Relaxed structures from a DFT study of Cr on Ir's site at the 1/2⟨110⟩ 60° dislocation in Ir (Fm-3m)

They can include metastable forms and reference structures, such as a clean host or a free molecule. Learned potentials proposed many of the starting structures, and made any amorphous part.

The defect in the dipole's cell (CrIr629), relaxed in PBEsol with the first 420 atoms held:
630
Lattice="41.2196 0 -0.6772 1.2199 26.5685 0.7014 0 0 8.1259" pbc="T T T"
Ir 34.02 0.874 -0.262
Ir 29.19 1.041 -0.292
Ir 24.336 1.26 -0.314
Ir 38.848 0.854 -0.192
Ir 35.643 3.057 -0.193
Ir 30.854 3.17 -0.224
Ir 26.027 3.374 -0.24
Ir 32.51 5.323 -0.163
Ir 27.737 5.492 -0.171
Ir 22.82 5.698 -0.175
Ir 40.429 3.069 -0.131
Ir 37.247 5.254 -0.142
Ir 29.502 7.641 -0.119
Ir 24.94 7.872 -0.109
Ir 20.484 8.04 -0.073
Ir 26.536 10.019 -0.053
Ir 16.011 7.983 0.024
Ir 21.998 10.23 -0.01
Ir 23.564 12.403 0.025
Ir 17.475 10.246 0.074
Ir 19.005 12.484 0.07
Ir 25.146 14.57 0.064
Ir 15.953 14.682 0.139
Ir 20.551 14.695 0.09
Ir 26.728 16.74 0.107
Ir 22.118 16.889 0.12
Ir 12.946 10.178 0.213
Ir 14.444 12.432 0.158
Ir 11.351 14.57 0.23
Ir 23.715 19.074 0.159
Ir 25.382 21.24 0.206
Ir 11.497 7.925 0.259
Ir 9.859 12.287 0.304
Ir 27.056 23.379 0.269
Ir 28.732 25.497 0.338
Ir 23.893 25.694 0.313
Ir 8.376 9.992 0.387
Ir 6.922 7.704 0.468
Ir 2.463 0.949 0.604
Ir 3.997 3.19 0.607
Ir 0.762 5.301 0.563
Ir 5.506 5.436 0.586
Ir 7.292 1.122 0.678
Ir 8.803 3.365 0.669
Ir 10.305 5.602 0.677
Ir 12.145 1.304 0.775
Ir 17.028 1.386 0.948
Ir 13.699 3.519 0.879
Ir 21.9 1.357 1.022
Ir 18.641 3.585 1.041
Ir 36.431 0.846 1.119
Ir 31.609 0.943 1.074
Ir 26.766 1.15 1.052
Ir 33.252 3.097 1.143
Ir 28.447 3.265 1.122
Ir 23.597 3.489 1.104
Ir 15.245 5.711 1.092
Ir 38.034 3.048 1.187
Ir 34.88 5.274 1.2
Ir 39.614 5.263 1.228
Ir 30.131 5.398 1.186
Ir 25.317 5.599 1.183
Ir 20.22 5.746 1.175
Ir 27.206 7.746 1.238
Ir 18.258 8.008 1.315
Ir 22.705 7.995 1.259
Ir 28.818 9.905 1.289
Ir 24.265 10.141 1.319
Ir 19.733 10.259 1.379
Ir 25.842 12.299 1.363
Ir 21.284 12.469 1.398
Ir 22.851 14.649 1.43
Ir 5.482 23.209 1.39
Ir 6.988 25.452 1.382
Ir 13.752 7.978 1.495
Ir 15.216 10.219 1.49
Ir 16.726 12.467 1.462
Ir 13.652 14.636 1.533
Ir 18.251 14.704 1.465
Ir 24.428 16.827 1.468
Ir 15.171 16.891 1.512
Ir 19.802 16.921 1.481
Ir 12.038 19.034 1.535
Ir 26.037 19 1.513
Ir 16.707 19.131 1.51
Ir 21.382 19.122 1.511
Ir 8.789 21.141 1.481
Ir 13.537 21.285 1.504
Ir 18.272 21.353 1.531
Ir 10.291 23.387 1.456
Ir 15.081 23.522 1.514
Ir 11.82 25.629 1.454
Ir 12.154 12.372 1.579
Ir 9.054 14.484 1.645
Ir 10.546 16.768 1.584
Ir 27.77 21.151 1.564
Ir 23.007 21.306 1.554
Ir 29.471 23.274 1.63
Ir 24.653 23.467 1.613
Ir 19.867 23.557 1.579
Ir 16.652 25.742 1.564
Ir 21.483 25.749 1.647
Ir 9.222 7.81 1.74
Ir 10.664 10.097 1.656
Ir 7.565 12.187 1.735
Ir 31.159 25.386 1.703
Ir 26.309 25.604 1.682
Ir 6.079 9.893 1.807
Ir 0.049 0.886 1.904
Ir 1.602 3.119 1.934
Ir 3.131 5.362 1.928
Ir 4.603 7.618 1.871
Ir 4.875 1.031 1.997
Ir 6.399 3.274 1.99
Ir 7.892 5.521 1.958
Ir 9.719 1.218 2.072
Ir 11.224 3.461 2.081
Ir 14.583 1.353 2.225
Ir 19.468 1.397 2.347
Ir 16.165 3.555 2.34
Ir 12.782 5.647 2.277
Ir 34.02 0.874 2.447
Ir 29.19 1.041 2.416
Ir 24.336 1.26 2.395
Ir 21.138 3.581 2.435
Ir 38.848 0.854 2.517
Ir 35.643 3.057 2.515
Ir 30.854 3.17 2.485
Ir 26.027 3.374 2.469
Ir 32.51 5.323 2.546
Ir 27.737 5.492 2.538
Ir 17.706 5.741 2.507
Ir 22.82 5.698 2.534
Ir 40.429 3.069 2.577
Ir 37.247 5.254 2.567
Ir 29.502 7.641 2.589
Ir 24.94 7.872 2.6
Ir 20.484 8.04 2.636
Ir 16.011 7.983 2.732
Ir 26.536 10.019 2.656
Ir 21.998 10.23 2.698
Ir 23.564 12.403 2.733
Ir 4.559 25.355 2.693
Ir 17.475 10.246 2.783
Ir 19.005 12.484 2.778
Ir 25.146 14.57 2.772
Ir 15.953 14.682 2.848
Ir 20.551 14.695 2.799
Ir 26.728 16.74 2.816
Ir 17.486 16.921 2.847
Ir 22.118 16.889 2.828
Ir 11.166 21.22 2.848
Ir 7.888 23.301 2.78
Ir 12.688 23.464 2.837
Ir 9.407 25.544 2.772
Ir 12.946 10.178 2.922
Ir 14.444 12.432 2.867
Ir 11.351 14.57 2.938
Ir 12.857 16.839 2.896
Ir 9.711 18.96 2.923
Ir 14.371 19.093 2.871
Ir 19.045 19.142 2.863
Ir 23.715 19.074 2.867
Ir 25.382 21.24 2.915
Ir 15.905 21.333 2.87
Ir 20.639 21.343 2.898
Ir 17.475 23.554 2.904
Ir 14.233 25.7 2.857
Ir 11.497 7.925 2.968
Ir 9.859 12.287 3.013
Ir 8.244 16.68 2.993
Ir 27.056 23.379 2.977
Ir 22.258 23.529 2.953
Ir 28.732 25.497 3.046
Ir 23.893 25.694 3.022
Ir 19.07 25.762 2.969
Ir 8.376 9.992 3.096
Ir 6.922 7.704 3.177
Ir 2.463 0.949 3.312
Ir 3.997 3.19 3.316
Ir 0.762 5.301 3.272
Ir 5.506 5.436 3.295
Ir 7.292 1.122 3.386
Ir 8.803 3.365 3.377
Ir 10.305 5.602 3.386
Ir 12.145 1.304 3.484
Ir 13.699 3.519 3.587
Ir 17.028 1.386 3.657
Ir 21.9 1.357 3.731
Ir 18.641 3.585 3.749
Ir 36.431 0.846 3.828
Ir 31.609 0.943 3.783
Ir 26.766 1.15 3.761
Ir 28.447 3.265 3.831
Ir 23.597 3.489 3.813
Ir 15.245 5.711 3.801
Ir 38.034 3.048 3.895
Ir 33.252 3.097 3.852
Ir 34.88 5.274 3.908
Ir 39.614 5.263 3.937
Ir 30.131 5.398 3.894
Ir 25.317 5.599 3.892
Ir 20.22 5.746 3.883
Ir 27.206 7.746 3.947
Ir 18.258 8.008 4.023
Ir 22.705 7.995 3.968
Ir 28.818 9.905 3.998
Ir 24.265 10.141 4.028
Ir 19.733 10.259 4.088
Ir 25.842 12.299 4.071
Ir 21.284 12.469 4.106
Ir 22.851 14.649 4.139
Ir 5.482 23.209 4.098
Ir 6.988 25.452 4.091
Ir 13.752 7.978 4.203
Ir 15.216 10.219 4.199
Ir 16.726 12.467 4.17
Ir 13.652 14.636 4.241
Ir 18.251 14.704 4.174
Ir 24.428 16.827 4.177
Ir 15.171 16.891 4.221
Ir 19.802 16.921 4.19
Ir 12.038 19.034 4.244
Ir 26.037 19 4.222
Ir 16.707 19.132 4.218
Ir 21.382 19.122 4.219
Ir 8.789 21.141 4.19
Ir 13.537 21.285 4.213
Ir 18.272 21.353 4.239
Ir 10.291 23.387 4.164
Ir 15.081 23.522 4.222
Ir 11.82 25.629 4.163
Ir 12.154 12.372 4.288
Ir 10.546 16.768 4.292
Ir 27.77 21.151 4.273
Ir 23.007 21.306 4.263
Ir 29.471 23.274 4.339
Ir 24.653 23.467 4.322
Ir 19.867 23.557 4.287
Ir 16.652 25.742 4.273
Ir 9.222 7.81 4.449
Ir 10.664 10.097 4.365
Ir 7.565 12.187 4.444
Ir 9.054 14.484 4.353
Ir 31.159 25.386 4.411
Ir 26.309 25.604 4.39
Ir 21.483 25.749 4.355
Ir 6.079 9.893 4.516
Ir 0.049 0.886 4.613
Ir 1.602 3.119 4.642
Ir 3.131 5.362 4.637
Ir 4.603 7.618 4.579
Ir 4.875 1.031 4.705
Ir 6.399 3.274 4.699
Ir 7.892 5.521 4.667
Ir 9.719 1.218 4.78
Ir 11.224 3.461 4.79
Ir 14.583 1.353 4.933
Ir 16.165 3.555 5.048
Ir 12.782 5.647 4.985
Ir 29.19 1.041 5.125
Ir 24.336 1.26 5.103
Ir 19.468 1.397 5.056
Ir 21.138 3.581 5.144
Ir 34.02 0.874 5.156
Ir 38.848 0.854 5.226
Ir 35.643 3.057 5.224
Ir 30.854 3.17 5.194
Ir 26.027 3.374 5.178
Ir 27.737 5.492 5.246
Ir 17.706 5.741 5.216
Ir 22.82 5.698 5.243
Ir 40.429 3.069 5.286
Ir 32.51 5.323 5.254
Ir 37.247 5.254 5.275
Ir 29.502 7.641 5.298
Ir 24.94 7.872 5.308
Ir 20.484 8.04 5.344
Ir 16.011 7.983 5.441
Ir 26.536 10.019 5.365
Ir 21.998 10.23 5.407
Ir 23.564 12.403 5.442
Ir 4.559 25.355 5.402
Ir 17.475 10.246 5.492
Ir 19.005 12.484 5.487
Ir 25.146 14.57 5.481
Ir 20.551 14.695 5.508
Ir 26.728 16.74 5.525
Ir 22.118 16.889 5.537
Ir 7.888 23.301 5.489
Ir 12.688 23.464 5.546
Ir 9.407 25.544 5.481
Ir 12.946 10.178 5.63
Ir 14.444 12.432 5.576
Ir 11.351 14.57 5.647
Ir 15.953 14.682 5.556
Ir 12.857 16.839 5.605
Ir 17.486 16.921 5.556
Ir 9.711 18.96 5.631
Ir 14.371 19.093 5.58
Ir 19.045 19.142 5.572
Ir 23.715 19.074 5.576
Ir 11.166 21.22 5.557
Ir 25.382 21.24 5.623
Ir 15.905 21.333 5.579
Ir 20.639 21.343 5.607
Ir 17.475 23.554 5.613
Ir 14.233 25.7 5.565
Ir 11.497 7.925 5.676
Ir 9.859 12.287 5.722
Ir 8.244 16.68 5.702
Ir 27.056 23.379 5.686
Ir 22.258 23.529 5.662
Ir 23.893 25.694 5.73
Ir 19.07 25.762 5.678
Ir 8.376 9.992 5.804
Ir 28.732 25.497 5.755
Ir 6.922 7.704 5.885
Ir 2.463 0.949 6.021
Ir 3.997 3.19 6.024
Ir 0.762 5.301 5.981
Ir 5.506 5.436 6.003
Ir 7.292 1.122 6.095
Ir 8.803 3.365 6.086
Ir 10.305 5.602 6.094
Ir 12.145 1.304 6.192
Ir 13.699 3.519 6.296
Ir 17.028 1.386 6.366
Ir 21.9 1.357 6.439
Ir 36.431 0.846 6.537
Ir 31.609 0.943 6.492
Ir 26.766 1.15 6.47
Ir 28.447 3.265 6.539
Ir 23.597 3.489 6.521
Ir 18.641 3.585 6.458
Ir 15.245 5.711 6.509
Ir 38.034 3.048 6.604
Ir 33.252 3.097 6.561
Ir 34.88 5.274 6.617
Ir 39.614 5.263 6.645
Ir 30.131 5.398 6.603
Ir 25.317 5.599 6.6
Ir 20.22 5.746 6.592
Ir 27.206 7.746 6.655
Ir 18.258 8.008 6.732
Ir 22.705 7.995 6.677
Ir 28.818 9.905 6.707
Ir 24.265 10.141 6.737
Ir 19.733 10.259 6.796
Ir 25.842 12.299 6.78
Ir 21.284 12.469 6.815
Ir 22.851 14.649 6.848
Ir 5.482 23.209 6.807
Ir 6.988 25.452 6.799
Ir 13.752 7.978 6.912
Ir 15.216 10.219 6.908
Ir 16.726 12.467 6.879
Ir 18.251 14.704 6.882
Ir 24.428 16.827 6.886
Ir 15.171 16.891 6.929
Ir 19.802 16.921 6.899
Ir 26.037 19 6.931
Ir 16.707 19.132 6.927
Ir 21.382 19.122 6.928
Ir 8.789 21.141 6.899
Ir 13.537 21.285 6.922
Ir 18.272 21.353 6.948
Ir 10.291 23.387 6.873
Ir 15.081 23.522 6.931
Ir 11.82 25.629 6.871
Ir 12.154 12.372 6.997
Ir 13.652 14.636 6.95
Ir 10.546 16.768 7.001
Ir 12.038 19.034 6.952
Ir 27.77 21.151 6.981
Ir 23.007 21.306 6.971
Ir 29.471 23.274 7.048
Ir 24.653 23.467 7.03
Ir 19.867 23.557 6.996
Ir 16.652 25.742 6.982
Ir 10.664 10.097 7.074
Ir 9.054 14.484 7.062
Ir 31.159 25.386 7.12
Ir 26.309 25.604 7.099
Ir 21.483 25.749 7.064
Ir 9.222 7.81 7.158
Ir 6.079 9.893 7.224
Ir 7.565 12.187 7.153
Ir 0.049 0.886 7.322
Ir 3.131 5.362 7.346
Ir 4.603 7.618 7.288
Ir 4.875 1.031 7.414
Ir 1.602 3.119 7.351
Ir 6.399 3.274 7.407
Ir 7.892 5.521 7.376
Ir 9.719 1.218 7.489
Ir 11.224 3.461 7.498
Ir 14.583 1.353 7.642
Ir 12.782 5.647 7.694
Ir 19.468 1.397 7.765
Ir 16.165 3.555 7.757
Ir 21.138 3.581 7.852
Ir 17.706 5.741 7.925
Ir 4.559 25.355 8.11
Ir 7.888 23.301 8.198
Ir 9.407 25.544 8.19
Ir 12.857 16.839 8.313
Ir 17.486 16.921 8.265
Ir 9.711 18.96 8.34
Ir 14.371 19.093 8.289
Ir 19.045 19.142 8.28
Ir 11.166 21.22 8.266
Ir 15.905 21.333 8.287
Ir 20.639 21.343 8.316
Ir 12.688 23.464 8.254
Ir 17.475 23.554 8.321
Ir 14.233 25.7 8.274
Ir 8.244 16.68 8.411
Ir 22.258 23.529 8.371
Ir 19.07 25.762 8.387
Ir 34.148 7.5 -0.119
Ir 38.821 7.469 -0.115
Ir 35.736 9.695 -0.086
Ir 40.366 9.703 -0.11
Ir 31.114 9.811 -0.073
Ir 37.295 11.912 -0.061
Ir 41.804 18.626 -0.056
Ir 32.693 11.984 -0.032
Ir 28.119 12.183 -0.007
Ir 34.269 14.16 0.007
Ir 38.815 14.164 -0.032
Ir 29.711 14.351 0.037
Ir 40.306 16.382 -0.041
Ir 35.854 16.351 0.056
Ir 31.292 16.511 0.083
Ir 37.316 18.532 0.108
Ir 32.87 18.649 0.138
Ir 28.343 18.902 0.157
Ir 35.215 20.872 0.215
Ir 30.177 21.048 0.21
Ir 40.231 20.873 0.268
Ir 36.833 23.009 0.338
Ir 31.898 23.159 0.285
Ir 5.269 12.091 0.448
Ir 6.758 14.385 0.361
Ir 3.662 16.478 0.446
Ir 38.461 25.212 0.426
Ir 33.595 25.282 0.363
Ir 2.273 7.55 0.544
Ir 3.773 9.812 0.503
Ir 2.167 14.214 0.517
Ir 41.773 23.069 0.459
Ir 0.667 11.956 0.554
Ir 36.484 7.47 1.238
Ir 41.158 7.497 1.235
Ir 31.82 7.56 1.235
Ir 33.423 9.74 1.276
Ir 38.051 9.688 1.259
Ir 34.991 11.922 1.309
Ir 39.588 11.921 1.265
Ir 30.401 12.074 1.334
Ir 36.56 14.15 1.336
Ir 41.1 14.161 1.256
Cr 38.086 16.382 1.343
Ir 2.13 25.275 1.273
Ir 31.99 14.241 1.376
Ir 27.432 14.467 1.406
Ir 33.563 16.403 1.414
Ir 39.547 18.577 1.394
Ir 3.975 20.983 1.351
Ir 29.017 16.632 1.451
Ir 35.092 18.578 1.477
Ir 30.623 18.786 1.506
Ir 7.396 18.868 1.626
Ir 37.766 20.84 1.586
Ir 32.637 20.94 1.566
Ir 5.949 16.579 1.71
Ir 39.312 23.033 1.737
Ir 34.341 23.053 1.656
Ir 36.027 25.216 1.744
Ir 4.463 14.288 1.794
Ir 40.905 25.239 1.843
Ir 1.46 9.748 1.895
Ir 2.97 12.012 1.86
Ir 1.38 16.411 1.887
Ir 2.836 18.652 1.852
Ir 1.473 20.935 2.413
Ir 34.148 7.501 2.59
Ir 38.821 7.469 2.593
Ir 35.736 9.695 2.624
Ir 40.366 9.703 2.597
Ir 31.114 9.81 2.636
Ir 37.295 11.911 2.643
Ir 38.817 14.167 2.638
Ir 40.308 16.373 2.613
Ir 32.693 11.984 2.677
Ir 28.119 12.183 2.702
Ir 34.268 14.159 2.712
Ir 29.711 14.351 2.745
Ir 35.854 16.347 2.709
Ir 41.802 18.624 2.652
Ir 3.047 23.111 2.669
Ir 31.292 16.511 2.79
Ir 37.318 18.535 2.774
Ir 32.869 18.649 2.848
Ir 6.396 21.055 2.809
Ir 28.343 18.902 2.866
Ir 35.211 20.873 2.925
Ir 30.176 21.048 2.919
Ir 40.238 20.876 2.976
Ir 36.831 23.009 3.046
Ir 31.898 23.159 2.993
Ir 6.758 14.385 3.069
Ir 5.104 18.756 3.077
Ir 38.461 25.212 3.133
Ir 33.595 25.281 3.073
Ir 3.773 9.812 3.212
Ir 5.27 12.091 3.156
Ir 2.166 14.214 3.227
Ir 3.661 16.477 3.153
Ir 41.776 23.071 3.168
Ir 2.273 7.55 3.253
Ir 0.667 11.956 3.263
Ir 36.484 7.469 3.947
Ir 41.157 7.5 3.945
Ir 31.819 7.558 3.943
Ir 33.421 9.739 3.985
Ir 38.05 9.684 3.968
Ir 34.995 11.928 4.016
Ir 39.59 11.913 3.976
Ir 30.401 12.074 4.043
Ir 36.55 14.129 4.043
Ir 41.095 14.164 3.969
Ir 38.088 16.347 4.008
Ir 2.131 25.275 3.981
Ir 31.989 14.239 4.084
Ir 27.432 14.467 4.114
Ir 33.559 16.405 4.125
Ir 39.541 18.617 4.103
Ir 3.976 20.983 4.061
Ir 29.019 16.632 4.162
Ir 35.096 18.571 4.182
Ir 30.623 18.786 4.215
Ir 7.397 18.868 4.334
Ir 32.634 20.939 4.274
Ir 37.774 20.853 4.295
Ir 5.946 16.578 4.421
Ir 34.341 23.05 4.365
Ir 39.317 23.041 4.447
Ir 4.464 14.287 4.503
Ir 36.027 25.215 4.453
Ir 1.461 9.749 4.603
Ir 2.971 12.012 4.568
Ir 1.381 16.411 4.597
Ir 2.837 18.653 4.558
Ir 40.906 25.24 4.551
Ir 1.473 20.933 5.123
Ir 34.148 7.5 5.299
Ir 38.821 7.468 5.302
Ir 35.735 9.695 5.332
Ir 40.365 9.707 5.306
Ir 31.114 9.81 5.345
Ir 37.294 11.909 5.354
Ir 32.694 11.985 5.385
Ir 28.119 12.183 5.411
Ir 38.821 14.141 5.371
Ir 34.27 14.162 5.422
Ir 35.833 16.354 5.442
Ir 40.329 16.378 5.35
Ir 41.8 18.621 5.36
Ir 3.046 23.112 5.377
Ir 29.712 14.351 5.454
Ir 31.297 16.51 5.499
Ir 37.311 18.569 5.504
Ir 6.396 21.055 5.518
Ir 32.87 18.653 5.557
Ir 28.343 18.903 5.575
Ir 35.221 20.871 5.633
Ir 30.176 21.049 5.628
Ir 40.234 20.878 5.685
Ir 31.898 23.159 5.702
Ir 6.759 14.384 5.778
Ir 5.104 18.756 5.786
Ir 36.836 23.009 5.755
Ir 38.46 25.212 5.843
Ir 33.594 25.281 5.781
Ir 3.773 9.812 5.92
Ir 5.27 12.091 5.865
Ir 2.167 14.21 5.935
Ir 3.657 16.477 5.862
Ir 41.776 23.072 5.876
Ir 2.274 7.549 5.961
Ir 0.67 11.955 5.971
Ir 36.484 7.469 6.655
Ir 41.158 7.5 6.651
Ir 31.818 7.558 6.652
Ir 33.422 9.739 6.693
Ir 38.05 9.684 6.677
Ir 34.994 11.929 6.728
Ir 39.592 11.909 6.679
Ir 41.096 14.167 6.676
Ir 2.131 25.276 6.69
Ir 30.401 12.073 6.751
Ir 36.548 14.13 6.755
Ir 31.989 14.239 6.793
Ir 27.432 14.467 6.823
Ir 33.561 16.403 6.831
Ir 38.078 16.359 6.801
Ir 39.544 18.619 6.816
Ir 3.975 20.984 6.769
Ir 29.019 16.632 6.867
Ir 35.097 18.567 6.89
Ir 30.623 18.786 6.923
Ir 7.396 18.868 7.043
Ir 37.768 20.847 7.006
Ir 32.636 20.94 6.983
Ir 5.946 16.578 7.126
Ir 34.342 23.05 7.073
Ir 4.463 14.287 7.212
Ir 39.314 23.041 7.155
Ir 36.027 25.215 7.161
Ir 1.461 9.749 7.312
Ir 2.971 12.012 7.278
Ir 1.384 16.411 7.301
Ir 2.836 18.655 7.268
Ir 40.905 25.238 7.26
Ir 1.472 20.935 7.831
Ir 3.046 23.112 8.086
Ir 6.396 21.055 8.227
Ir 5.104 18.756 8.495
